Computed values

Task: estimate the BEEF-vdW, on RPBE's structures result for HfZnAl2(111) (P4/mmm) (slab: large).
Answer: adsorption energy of H by BEEF-vdW -0.412 eV